Relaxed structures from a DFT study of NH2 adsorbed on fluorinated α-Al2O3(0001), with 5.1 terminal F and 5.1 bridging F per nm²

They can include metastable forms and reference structures, such as a clean host or a free molecule. Learned potentials proposed many of the starting structures, and made any amorphous part.

A slab (Al56F28H2NO70, net moment 1 μB), relaxed in r2SCAN+rVV10 with the first 42 atoms held:
157
Lattice="12.5758 0 0 -6.2879 10.891 0 0 0 28" pbc="T T F"
F 8.126 1.446 5.001
F 3.639 3.002 5.001
F -0.848 4.56 5
F 7.23 6.113 5.001
F 2.74 7.672 5
F -1.755 9.225 5
F 6.331 10.783 5
Al 0.031 0.167 6.603
Al 8.114 1.724 6.604
Al 3.624 3.28 6.603
Al -0.867 4.836 6.604
Al 7.217 6.391 6.604
Al 2.726 7.947 6.604
Al -1.766 9.503 6.603
F 8.436 0.029 7.319
F 3.944 1.585 7.319
F -0.547 3.14 7.318
F 7.538 4.697 7.318
F 3.046 6.253 7.318
F -1.444 7.808 7.318
F 6.639 9.364 7.318
O 11.106 0.622 7.385
O 1.325 1.072 7.357
O 6.614 2.178 7.385
O 9.409 2.628 7.357
O 2.123 3.734 7.385
O 4.918 4.184 7.357
O -2.368 5.29 7.385
O 0.427 5.74 7.357
O 5.716 6.846 7.385
O -4.065 7.295 7.357
O 1.225 8.402 7.385
O 4.02 8.852 7.357
O -3.267 9.957 7.385
O -0.472 10.407 7.357
Al 5.508 1.033 8.221
Al 1.017 2.589 8.221
Al 9.102 4.145 8.221
Al 4.61 5.701 8.221
Al 0.118 7.257 8.221
Al -4.372 8.813 8.221
Al 3.712 10.369 8.221
Al 2.662 0.47 8.544
Al 10.748 2.025 8.54
Al 6.254 3.58 8.543
Al 1.766 5.138 8.542
Al -2.726 6.695 8.54
Al 5.358 8.251 8.543
Al 0.864 9.804 8.545
O 4.289 0.111 9.469
O 6.813 0.524 9.487
O 9.61 0.9 9.467
O -0.206 1.671 9.46
O 2.324 2.087 9.483
O 5.119 2.455 9.471
O 7.882 3.22 9.467
O 10.405 3.637 9.487
O 0.629 4.015 9.467
O 3.392 4.778 9.47
O 5.915 5.194 9.487
O 8.714 5.566 9.464
O -1.1 6.333 9.469
O 1.425 6.75 9.489
O 4.221 7.123 9.468
O 6.985 7.888 9.465
O -3.066 8.302 9.488
O -0.273 8.678 9.471
O 2.492 9.444 9.47
O 5.016 9.863 9.486
O -4.761 10.234 9.465
Al 0.017 0.016 10.298
Al 8.098 1.561 10.291
Al 3.607 3.118 10.299
Al -0.883 4.678 10.291
Al 7.204 6.235 10.283
Al 2.711 7.79 10.295
Al -1.787 9.347 10.306
Al 5.364 1.026 10.829
Al 0.888 2.59 10.815
Al 8.972 4.138 10.814
Al 4.477 5.699 10.818
Al -0.015 7.255 10.82
Al -4.505 8.814 10.827
Al 3.587 10.363 10.821
O 11.155 0.512 11.632
O 1.097 0.949 11.623
O 6.661 2.067 11.63
O -0.626 3.254 11.647
O 2.172 3.633 11.632
O 7.458 4.803 11.641
O -2.319 5.178 11.626
O 5.761 6.741 11.629
O 8.288 7.152 11.648
O 1.272 8.291 11.633
O 6.554 9.473 11.634
O -3.208 9.84 11.625
O 8.359 0.137 11.651
O 3.855 1.69 11.664
O 9.188 2.485 11.653
O 4.697 4.042 11.651
O 0.206 5.6 11.653
O 2.968 6.362 11.658
O -1.523 7.914 11.664
O 3.799 8.707 11.654
O -0.693 10.262 11.654
Al 2.694 0.55 12.62
Al 10.824 2.115 12.57
Al 6.323 3.677 12.567
Al 1.831 5.236 12.584
Al -2.66 6.791 12.575
Al 5.441 8.361 12.584
Al 0.928 9.904 12.576
Al 12.491 0.002 12.899
Al 7.972 1.554 12.883
Al 3.476 3.114 12.891
Al -1.008 4.667 12.881
Al 7.066 6.236 12.866
Al 2.582 7.788 12.888
Al -1.939 9.338 12.909
O 6.867 0.419 13.736
O 10.462 3.525 13.737
O 5.981 5.082 13.727
O 1.473 6.646 13.745
O 5.069 9.757 13.734
F -4.806 10.428 13.674
F 9.533 1.012 13.811
O -0.426 1.526 13.759
O 2.372 1.997 13.751
F 5.05 2.574 13.806
O 7.662 3.067 13.766
F 0.556 4.127 13.8
O 3.181 4.638 13.773
F 8.646 5.66 13.759
O -1.326 6.172 13.765
F 4.14 7.234 13.819
O 6.765 7.734 13.778
O -3.016 8.177 13.77
F -0.349 8.787 13.815
O 2.271 9.3 13.764
O -2.207 10.859 13.771
Al 5.367 0.878 14.51
Al 0.865 2.421 14.522
Al 8.957 3.983 14.476
Al 4.482 5.547 14.495
Al -0.038 7.096 14.5
Al 3.57 10.209 14.505
Al -4.48 8.393 14.745
F -4.63 9.495 15.977
F 5.381 1.157 16.118
F 0.814 2.738 16.121
F 8.913 4.374 16.075
F 4.611 5.832 16.104
N 8.235 6.994 16.129
F -0.144 7.325 16.116
F 3.543 10.456 16.117
H 7.429 6.589 16.608
H -3.498 6.728 16.637
